RPBE//r²SCAN+rVV10 run on otherwise clean Si(001)-2×1, with one Sn atom just under the site, reaction Cl* + H* → HCl(g) (recombinative desorption) at the two atoms of one dimer (Si-Cl and Si-H), 2.36 nm² cell (remark: not checked against measurements) finished: reaction energy (to the separated products) = 2.28 eV, reaction energy (to the adsorbed products, before desorption) = 2.32 eV, desorption energy of the gaseous product = -0.04 eV
harmonic transition-state theory on r²SCAN+rVV10//rev-vdW-DF2 run on the reaction Ta(CH2)* → Ta* + CH2* on Si-terminated TaSi2(10-12) (remark: the same calculation in rev-vdW-DF2 missed its lab check on barriers; the surface itself rearranges; the barrier may be too low, as DFT didn't follow the whole path) finished: log10 of the backward rate constant in s⁻¹ (300 °C, per site at unit coverages) = 6.1
harmonic transition-state theory on RPBE//rev-vdW-DF2 run on the reaction CHOH* → CH* + OH* on Al-terminated Al3Ta(110) finished: log10 of the forward rate constant in s⁻¹ (200 °C) = 12.9, log10 of the forward rate constant in s⁻¹ (300 °C) = 13.0, log10 of the forward rate constant in s⁻¹ (400 °C) = 13.0, log10 of the backward rate constant in s⁻¹ (300 °C, per site at unit coverages) = -3.4
DFT-PBEsol run on Ta [Im-3m], randomly placed interstitial C atoms, 6.0 per 100 lattice sites finished: root-mean-square displacement of the atoms from their lattice sites = 0.18 Å, largest principal strain against the perfect crystal at equal volume (in any cell, uncertain by up to 2 points) = 0.9 %, mean number of Ta neighbors of an interstitial = 6
DFT-PBEsol run on interstitial H at the coincidence interface of Al-terminated θ-CuAl2(001) with Ti(0001), one solute atom per 1.08 nm², matched at 3:15 surface cells, rotated by 15°, Ti strained by 0.1% and -3.6% (remark: the same calculation in r2SCAN missed its lab check; an idealized interface, with no sites tried inside the Ti; the partner has distorted; the interface was relaxed in a higher electronic state; the conductor would break within itself first) finished: Rice-Wang change in the work of separation per solute atom (negative if embrittling) (solute on the Ti fracture surface) = -0.34 eV
transition-state theory on PBE0-D3(BJ) run on the gas-phase reaction In(iPr)Cl2 → InHCl2 + propene (remark: not checked against measurements) finished: log10 of the high-pressure rate constant in s⁻¹ (200 °C) = -9.9, log10 of the high-pressure rate constant in s⁻¹ (300 °C) = -5.8, log10 of the high-pressure rate constant in s⁻¹ (400 °C) = -3.0
rev-vdW-DF2 run on CH3NCH adsorption on Si-terminated MnP-type RhSi(011), axes ordered b < a < c finished: shortest bond from adsorbate C to surface Rh = 2.01 Å, shortest bond from adsorbate N to surface Si = 1.85 Å, C-H bond length within the adsorbate = 1.10 Å, longest C-N bond length within the adsorbate = 1.46 Å
RPBE//r²SCAN+rVV10 run on AlN(0001) with a mixed termination of 75% Al–NH2 and 25% Al–NH3, after Cl replaces 6.0 × 10¹⁴ NH2 per cm², reaction NH2(surface) + 1/2 Cl2(g) → Cl(surface) + 1/2 N2(g) + H2(g), cell area 1.00 nm² (remark: not checked against measurements; a rebuilt layer, which a real surface needn't reach; the polar slab has an unscreened field) finished: mean reaction energy (from zero up to this coverage) = -1.02 eV